{"formula": "non-crystalline InGaZnO₄", "case": "O atom (bonded to 3 In and 1 Zn at 1.93 to 2.18 Å), defect-free quenched configuration #8", "xc": "LAK on r2SCAN geometries", "remark": "such values missed their lab check; a learned potential made the glass", "¹⁷O NMR quadrupolar coupling parameter C_Q [MHz]": 1.39}